Calculated properties

When rhenium at the Σ9 (221)[1-10] symmetric tilt grain boundary in bcc molybdenum (solute concentration at the boundary of 1 atom/0.89 nm²) is calculated with DFT (r2SCAN) (remark: not checked against measurements), the surface segregation energy from a substitutional site in bulk Mo, solute at its most stable site on either fracture surface (negative if bound) is -0.19 eV.